Computed values

According to HSE06 (partly with r2SCAN force constants) + T-matrix and Boltzmann transport, a Fe interstitial (Fe_i) in rutile stannic oxide in No. 136 (charge +2, 4 unpaired electrons, no free-carrier scattering, 1e20 defects/cm³, averaged over directions) (remark: the same calculation in r2SCAN missed its lab check on dopants that give free carriers; the defect's scattering is probably a little low; leaves out scattering by the defect's spin or reorientation) has a 200 K lattice thermal conductivity of 45.7 W/m·K, a 400 K lattice thermal conductivity of 24.4 W/m·K and a 600 K lattice thermal conductivity of 16.9 W/m·K. At the harmonic transition-state theory on rev-vdW-DF2 level, SiCl4* → SiCl3* + Cl* on the Si-terminated NiSi2(111) surface with 1.7 PF3/nm² preadsorbed (1.15 nm² cell) (remark: this method missed its lab check on clean surfaces' barriers; any barrier to entering the layer is left out; only an estimate, as no saddle converged; may be too fast, as any rise to the separated fragments isn't counted) shows a log10 of the reactive sticking coefficient at 300 °C, neglecting site blocking by the layer of -3.8. According to r2SCAN, a Zn atom (with a share of the trapped electrons; neighbours O at 1.93, 2.01 and 2.05 Å; nearest metal Ga at 2.50 Å; 2.74 Å from the defect) at interstitial H (charge -1; as a hydroxyl; nearest metals Zn at 2.4 Å, Zn at 2.4 Å, Zn at 2.6 Å, Zn at 2.7 Å and Zn at 3.2 Å) in amorphous gallium-zinc oxide (1:1 Ga:Zn) (remark: such values missed their lab check; a learned potential made the glass; metals trap two of the electrons; includes a lasting rearrangement of the glass) has a ⁶⁷Zn quadrupolar coupling constant C_Q of 16.5 MHz and an EFG asymmetry parameter η of 0.64. At the r2SCAN level, P42/nmc tetragonal Hf0.5Zr0.5O2:(Al,H), Al on 3.12% of cation sites, H on 1.56% of anion sites (stress-free, one quasi-random Zr16Hf15AlO63H cell) (remark: the same calculation in r2SCAN+rVV10 missed its lab check) shows a ΔE relative to the polar Pca2_1 phase of 39.7 meV per formula unit. At the r2SCAN level, monoclinic (P21/c) ZrO2 with Y on 6.25% of the cation sites and H on 3.12% of the anion sites (stress-free, one quasi-random Zr30Y2O62H2 cell) (remark: not checked against measurements) shows a ΔE relative to the polar Pca2_1 phase of -43.7 meV per formula unit. At the r2SCAN level, Zn at the Σ9 (114)[1-10] symmetric tilt grain boundary in fcc Ir (substituting for Ir, 3.19 solute atoms per nm²) (remark: a lower structure may exist) shows a d_min(Zn-Ir) of 2.54 Å, a minimum Zn–Zn separation of 2.72 Å, a q_Bader(Zn solute) of 0.58 e and an increase in normal expansion over the pure, solute-free grain boundary of -0.07 Å. At the r2SCAN+rVV10 with HSE06 band edges level, a substitutional Rh impurity at the Mg site (Rh_Mg) in Mg3CdTe4 in No. 215 (an ordered alloy, in the growth that favours it most, with chemical potentials relative to the elements of -0.04 eV for Rh and -1.28 eV for Mg) (remark: not checked against measurements) shows a defect formation energy ΔH_D,q (q = +2, E_F = E_V) of 1.24 eV, a defect formation energy ΔH_D,q (q = +1, E_F = E_V) of 1.42 eV, a defect formation energy ΔH_D,q (q = 0, E_F = E_V) of 2.04 eV, a defect formation energy ΔH_D,q (q = -1, E_F = E_V) of 3.94 eV, a defect formation energy ΔH_D,q (q = -2, E_F = E_V) of 7.08 eV and a defect formation energy at mid-gap of 2.04 eV. According to LAK on r2SCAN geometries, a Ga atom (bonded to 4 O at 1.81 to 1.87 Å) (the 2nd highest in coupling of 3 such) in amorphous Ga-Zn oxide (Ga:Zn = 5:1) (defect-free, quenched sample 5) (remark: such values missed their lab check; a learned potential made the glass; the sign means little, as η is near 1) has a C_Q (e²qQ/h) of ⁷¹Ga of -7.0 MHz. At the G0W0 from r2SCAN + r2SCAN+rVV10 relaxation energies level, a substitutional Pd impurity at the Bi site (Pd_Bi) in rhombohedral bismuth(III) selenide in No. 166 (remark: spin-orbit coupling matters here, and is left out; less sure for a partly filled d or f shell; a charge may not be stable; not converged with the cell's size; not checked against measurements) shows a (+/0) donor level above the valence band of 0.32 eV and a (0/-) acceptor level above the valence band of 0.43 eV. At the r2SCAN+rVV10 level, the reaction O-SnMe3* + NH3 → O-SnMe2(NH2)* + CH4 (co-reactant's ligand exchange; following O-H* + SnMe4 → O-SnMe3* + CH4; the grafted Sn is bonded to one O of the surface) on (101) face of α-cristobalite (SiO2) bearing 4.9 single silanols (≡Si–OH) per square nanometre (1.63 nm² cell) (remark: this method missed its lab check on barriers; a higher saddle may lie on the way) shows an activation energy from the adsorbed state of 1.54 eV, an E_TS relative to the separated reactants of 0.85 eV and a reverse activation energy from an intermediate of 1.63 eV. At the ωB97M-V//ωB97X-D3(BJ) level, the gas-phase dissociation LaEt3 → LaEt2 + C2H5 (remark: not checked against measurements) shows a dissociation energy at 0 K of 2.80 eV. At the r2SCAN with a full core hole level, an O atom (of a hydroxyl; neighbours Ga at 1.91 Å (which has 4 O), In at 2.29 Å (6 O), In at 2.33 Å (6 O); H at 0.991 Å; 0.99 Å from the defect) at interstitial H (charge +1; as a hydroxyl; nearest metals Ga at 2.4 Å, Ga at 2.5 Å, In at 2.5 Å, Ga at 2.6 Å and In at 2.8 Å) in amorphous In-Ga oxide (In:Ga = 1:2) (1 eV broadening, energy scale calibrated to ZnO's measured peak) (remark: not checked against measurements; a learned potential made the glass) shows an O K-edge XANES peak height (absolute cross section, peak 1 of 3) of 1.03 Mb, an oxygen K-edge photoabsorption cross section at peak 2 of 3 of 1.10 Mb and an O K-edge XANES peak cross-section (peak 3 of 3) of 1.12 Mb.